Calculated properties

1. (100)-oriented Pd₇CuAs₂ surface (I4/mmm, no. 139), film thickness 7.9 Å: PBEsol work function 4.75 eV
2. ScPd4Au3 (I4/mmm), (100) surface, 8.2 Å film: HSE06 work function 4.68 eV